DFT results

At the RPBE level, the (100) surface of rutile GeO2 (space group P42/mnm) (4.5 Å film) shows a calculated VBM–CBM gap of 2.40 eV. As measured, bulk GeO2 (rutile, P42/mnm) has a band gap of 4.68 eV.